Simulation summary

rev-vdW-DF2 gives CHCO adsorbed on Rh(100) a shortest bond from adsorbate C to surface Rh of 2.04 Å, a C-H bond length within the adsorbate of 1.10 Å, a C-C bond length within the adsorbate of 1.46 Å and a C-O bond length within the adsorbate of 1.22 Å.